Computed values

Compound, System, Theory, Remark, Position of the +2/+1 charge transition level relative to the valence-band maximum of 4H-SiC [eV]
C dangling bond (backed by three Si) with added NH2 near the interface of SiO2 on the polar faces of 4H-SiC, "0.9 Å deep in 4H-SiC, interface 2, C-face (000-1) 4H-SiC/SiO2", HISS, one site in one model; one charge is only metastable; a lower structure may be missing; the same calculation in HSE06 missed its lab check, -0.32